First-principles data

[r2SCAN meta-GGA] Pd at the Σ19 (116) symmetric tilt grain boundary about [1-10] in bcc Mo, one solute per 0.61 nm² of boundary area (remark: this method missed its lab check): segregation energy at the preferred site with respect to the substitutional position in bulk Mo (negative = exothermic) = -1.42 eV